Computed values

When CrV2MoN4 in P-3m1 (P-3m1 order with 9% unlike pairs) is calculated with SevenNet-l3i5 (machine-learned potential), the formation energy is -0.76 eV per atom. We ran HSE12s on MgPb$_2$Zn$_3$Te$_6$ in P3m1 and found that its calculated E$_{gap}$ is 1.32 eV. We ran DFT-LDA on Zn$_3$Al$_4$Ga in R-3m and found that its electronic density of states near the Fermi level (within about 0.2 eV) is 0.346 states/eV per atom. When ordered W$_{0.75}$Mo$_{0.25}$O$_3$ in Pmmm (biaxial ε$_∥$ = -0.8%, (010) plane) is calculated with HSE06@PBE, the calculated E$_{gap}$ is 1.95 eV.